We ran RPBE on V_O near the interfaces of SiO₂ on polar-terminated Al₀.₂₅Ga₀.₇₅N (1.1 Å into the amorphous SiO2 from interface 2, the N face, (000-1), of Al0.25Ga0.75N against SiO2, total charge 0, reaction: Si-Si + a free H atom → Si• + H-Si, or a bridge of H) (remark: one path at one site in one model; not checked against measurements) and found that its energy of the initial state relative to the neutral site alone and a free H atom is 0.27 eV, its energy of the transition state relative to the neutral site alone and a free H atom is 0.45 eV and its energy of the final state relative to the neutral site alone and a free H atom is -0.93 eV.